cubic Hf4C3N (Pm-3m) by revPBE (remark: doubtful: it includes the strain energy of another functional's geometry) => energy of mixing from HfN and HfC in the Fm-3m structure -59.56 meV/atom
cubic Hf4CN3 (Pm-3m) by WC (remark: doubtful: it includes the strain energy of another functional's geometry) => energy of mixing from HfN and HfC in the Fm-3m structure -46.18 meV/atom
tetragonal Hf2CN (P4/mmm) by PET-OMat-S (machine-learned potential) => energy of mixing from HfN and HfC in the Fm-3m structure -64.20 meV/atom